{"formula": "bare a-InGaZnO4", "case": "surface Zn atom (bonded to 4 O; 1.7 Å below the adsorbate-free surface's top heavy atom) beside intact adsorbed SiH3(NiPr2), coverage 0.86 per nm²", "xc": "r²SCAN on r²SCAN+rVV10 geometries", "remark": "one small patch, and a learned potential made the glass; partly dissociated, with a bond stretched by over 18%; at best metastable, as a reacted form is lower; a bond of the surface opens", "Bader atomic charge q(Zn) in the electronic ground state [e]": 1.31, "q_Bader(Zn) with the core hole (hole charge included) [e]": 1.90}